Task: estimate the DFT-PBEsol result for CrNi2AuN (space group P4/mmm, #123) (remark: not the ground state).
Answer: magnetic moment per atom 0.51 μB/atom

Q: What does PET-OMat-S (machine-learned potential) give for InGa4P2As3 (space group Imm2, #44) (-1% uniaxial strain along [010])?
A: The strain energy per atom is 0.754 meV per atom and the uniaxial stress σ (positive in tension) is -1.054 GPa.

Q: What does rSCAN give for hcp Cd (space group P6_3/mmc, #194) (remark: doubtful)?
A: The DOS within ~0.2 eV of EF is 0.267 states/eV per atom and the average electron speed at the Fermi level is 12.38 10⁵ m/s.

Q: What does DFT (r2SCAN) give for PbMg2Se2Te (space group P3m1, #156)?
A: The unit-cell edge length a is 4.108 Å, the c-axis length is 10.34 Å, the density is 5.949 g cm⁻³ and the mean nearest-neighbour distance is 2.853 Å.